Simulation summary

HSE06 on r2SCAN+rVV10 geometries run on magnesium- and titanium-codoped wurtzite AlN, with 16.7% and 16.7% of cation sites occupied, respectively, (0001) epitaxial film, biaxial strain of -2%, alloy modelled by one Al32Mg8Ti8N48 SQS, spatially uniform P reversal passing through hexagonal BN-like layers finished: theoretical band gap (at the transition state) = 1.5 eV
HSE06 on r2SCAN+rVV10 geometries run on polar orthorhombic Hf0.5Zr0.5O2 (space group Pca2_1) with 9.38% of the cations replaced by Ga and 9.38% by V, cell and ions relaxed to zero stress, single Hf13Zr13Ga3V3O64 SQS cell (remark: not checked against measurements) finished: theoretical band gap (counting any defect levels) = 3.3 eV
HSE06 on r2SCAN+rVV10 geometries run on ZnO (wurtzite), Al content 12.5% of cation sites, compensating cation vacancies 6.25% of cation sites, zero stress, one Zn39Al6O48 SQS supercell, best unconstrained minimum-energy path found for switching 48 f.u. finished: theoretical band gap (at the transition state) = 2.9 eV
LDA run on ZB AlN containing 8.33% gallium and 8.33% lutetium (cation basis), cell and ions relaxed to zero stress, single Al40Ga4Lu4N48 SQS cell (remark: the same calculation in HSE06 missed its lab check) finished: theoretical band gap (counting any defect levels) = 3.1 eV
rev-vdW-DF2 run on AbC AbC-stacked ZrSSe/SnSe2 heterobilayer with ZrSSe on top, ordered S-Zr-Se from the bottom, stacking notation starts at the bottom, capitals mark anions, common in-plane lattice imposed on the layers (remark: not checked against measurements) finished: theoretical band gap = 0.5 eV
HSE06 on r2SCAN+rVV10 geometries run on antiparallel AbC AccA stacking of a GaSe-prototype AlS layer on a PtS2 layer, stacking notation starts at the bottom, capitals mark anions, common in-plane lattice imposed on the layers (remark: not checked against measurements) finished: theoretical band gap = 2.3 eV
r2SCAN+rVV10 run on rutile TiO2 with 4 interstitial H and 1 Ti vacancy in 16 formula units, lowest arrangement found, stress-free, space group P1 (remark: not checked against measurements; the rutile cell can't hold a distortion that may lower it) finished: theoretical band gap = 2.3 eV
HSE06 on r2SCAN+rVV10 geometries run on beryllium- and germanium-codoped wurtzite AlN, with 4.17% and 4.17% of cation sites occupied, respectively, cell and ions relaxed to zero stress, single Al44Be2Ge2N48 SQS cell (remark: this method missed its lab check) finished: theoretical band gap (counting any defect levels) = 5.3 eV
HSE06 on r2SCAN+rVV10 geometries run on vacancy-compensated La-doped Hf0.25Zr0.75O2 (monoclinic, P21/c) with 6.25% La on cation sites and 1.56% vacancies on O sites, cell and ions relaxed to zero stress, single Zr23Hf7La2O63 SQS cell (remark: not checked against measurements) finished: theoretical band gap (counting any defect levels) = 5.0 eV
HSE06 on r2SCAN+rVV10 geometries run on orthorhombic antipolar HfO2 (space group No. 61, Pbca) containing erbium on 6.25% of its cation sites and charge-balancing oxygen vacancies on 1.56% of its O sites, epitaxially strained to the (111) plane of the polar phase at -2% biaxial strain, in its own lowest-energy orientation, single Hf30Er2O63 SQS (remark: not checked against measurements; 4f levels left out) finished: theoretical band gap (counting any defect levels) = 5.5 eV
HSE06 on r2SCAN+rVV10 geometries run on polar Pca2₁ Hf0.5Zr0.5O2 containing Zn on 3.12% of cation sites together with compensating O-site vacancies on 1.56% of O sites, (111) thin film, in-plane biaxial strain +2%, one Zr16Hf15ZnO63 quasirandom supercell, homogeneous ferroelectric switching with the path passing through the tetragonal polymorph (remark: the tetragonal structure is distorted) finished: theoretical band gap (at the transition state) = 5.5 eV
HSE06 on r2SCAN+rVV10 geometries run on wurtzite AlN with In on 4.17% of the cation sites and La on 4.17% of the cation sites, stress-free, one quasi-random Al44In2La2N48 cell, lowest unconstrained path found for polarization reversal in 48 formula units finished: theoretical band gap (at the transition state) = 4.2 eV